DFT results

DFT (r2SCAN) gives V_Si in sinoite (N2OSi2) (spin-polarized, total moment 1 μB at charge state -1 and 0 μB at charge state -2, not the lowest-energy structure but a metastable one at charge state -2) (remark: one charge is never the lowest (negative U); such barriers missed their lab check, and real ones can be far lower) a classical activation energy for electron capture at charge -1, from the CC diagram of 1.60 eV and a Marcus barrier for electron capture in charge state -1 of 2.19 eV.
DFT (r2SCAN) gives an O atom (bonded to 1 In, 1 Ga and 2 Zn at 1.89 to 2.13 Å) in amorphous InGaZnO4 of low density (4.75 g/cm³) (defect-free, quenched sample 1) (remark: such values missed their lab check; a learned potential made the glass) a ¹⁷O quadrupole coupling constant (C_Q) of 3.17 MHz and a quadrupolar asymmetry parameter ηQ of 0.28.
DD-r2SCAN gives N_Ga in hexagonal GaN (spin-polarized, total moment 0 μB at charge state 0 and 1 μB at charge state -1, not the lowest-energy structure but a metastable one at charge state 0) (remark: such values missed their lab check) a lattice relaxation energy in charge state 0, starting from the relaxed structure of charge state -1 of 0.96 eV, a Huang–Rhys factor on the q = 0 potential energy surface, starting from the q = -1 structure of 26, a ħω_eff, charge state q = 0, along the 0/-1 configuration coordinate of 33 meV, a lattice relaxation energy in charge state -1, starting from the relaxed structure of charge state 0 of 0.69 eV, a Huang–Rhys factor on the q = -1 potential energy surface, starting from the q = 0 structure of 22 and a ħω_eff, charge state q = -1, along the 0/-1 configuration coordinate of 27 meV.
rev-vdW-DF2 predicts that an adsorbed C6H6 layer on Si-terminated h-MoSi2(10-11) (supercell area of 1.07 nm²) (remark: the surface itself rearranges; at best metastable in rev-vdW-DF2; a forced packing, past saturation) has a WF at 3.7 per nm² of 4.14 eV and an average Bader charge per adsorbate at a coverage of 3.7 nm⁻² of -1.04 e.
rev-vdW-DF2 predicts that an ordered monolayer of the aminosilane C22H49NSi (O-H* + R-SiMe2(NMe2) → O-SiMe2R* + HNMe2, R = octadecyl) on SiO2(0001) (α-quartz, 9.7 geminal SiOH/nm²) (1.95 × 10¹⁴ molecules/cm², 2 per cell) (remark: this kind of calculation missed its lab check; such changes were mostly too negative) has a work function change upon coating (vacuum level shift, no band bending) of -0.90 eV.
r2SCAN+rVV10//rev-vdW-DF2 gives Al(N(CH3)2)3I* on Al-terminated Al3Ta(110) (remark: the same calculation in rev-vdW-DF2 missed its lab check) an energy of formation from Al(s), CH4(g), NH3(g), HI(g) and H2(g) of 1.36 eV.
r2SCAN on r2SCAN+rVV10 geometries predicts that a C atom (bonded to 3 H and N; one of 2 alike) of intact adsorbed HNMe2 on OH-terminated m-HfO2(-111) (terminal OH: 2.3 nm⁻², bridging OH: 2.3 nm⁻²) (surface concentration Γ = 0.76 nm⁻²) has a net Bader charge of the carbon atom in the ground state of 0.35 e, an atoms-in-molecules (AIM) charge on C with the core vacancy present and its charge counted of -0.78 e, a ΔN_Bader of the adsorbate (core-hole state minus ground state, overestimates charge transfer) of 0.12 and a range of initial-state C 1s core-level shifts among like atoms (max − min) of 0.25 eV.
transition-state theory on rev-vdW-DF2//r2SCAN+rVV10 gives the reaction Mo(CO)6 → Mo(CO)5* + CO* at a full inhibitor layer of benzenethiol (bound by PhSH → C6H5* + S* + ½ H2; 2.0 per nm²), less one molecule per cell, on W (110), bare (supercell area 1.48 nm², p_gas = 10 Pa) (remark: not checked against measurements; an upper limit; other bonds change too; with estimated vibrations) a base-10 logarithm of the per-site net rate in s⁻¹ at 150 °C, assuming no competing reactions of 4.2, a base-10 logarithm of the per-site net rate in s⁻¹ at 250 °C, assuming no competing reactions of 4.2 and a base-10 logarithm of the per-site net rate in s⁻¹ at 350 °C, assuming no competing reactions of 4.1.
r2SCAN+rVV10 gives Ni(EtCp)2 adsorbed on hydroxylated α-Al2O3(0001), with 15.3 bridging OH per nm² (undissociated, 0.73 molecules/nm²) a net Bader charge of the adsorbate of -0.01 e, an adsorption-induced change in vacuum level, ΔE_vac of 0.12 eV and an absolute net spin population of the adsorbate from Hirshfeld analysis of 2.01 μB.
rev-vdW-DF2 gives an adlayer of atomic Ti on Si-terminated C49-TiSi2(021) (axes a < c < b) (1.36 nm² cell) (remark: the surface itself rearranges; lies above a mixture of thinner and denser layers in rev-vdW-DF2) a WF at 7.4 per nm² of 3.52 eV and an average Bader charge per adsorbate at a coverage of 7.4 nm⁻² of 0.93 e.
HSE06 on r2SCAN+rVV10 geometries gives a van der Waals heterostructure of monolayer HfSe2 on polar monolayer In2S3 (α-In2Se3 structure) (1×1/1×1 stacking, polar layer strained to match, polarization pointing toward HfSe2 on its tetrahedral side) (remark: not checked against measurements) a valence band discontinuity (Ev of HfSe2 minus Ev of the polar layer) of -0.306 eV, a valence-band maximum (VBM) energy of HfSe2 aligned to the vacuum beneath the polar layer of -7.850 eV, a CB offset of HfSe2 measured from the polar layer's CB edge of -1.146 eV and a conduction-band minimum (CBM) energy of HfSe2, with the vacuum level below the polar layer set to zero of -6.572 eV.
ωB97M-V//ωB97X-D3(BJ) predicts that the removal of NH2 from gaseous Al(NH2)2 to leave Al(NH2) (remark: not checked against measurements) has a D_0 of 2.47 eV.